First-principles data

Al2SbP [I-42d] by r2SCAN+rVV10 → heat capacity per unit mass at constant volume and 298 K 0.418 J g⁻¹ K⁻¹
BiMnO₃ [No. 62] by r2SCAN+U → heat capacity per unit mass at constant volume and 298 K 0.334 J g⁻¹ K⁻¹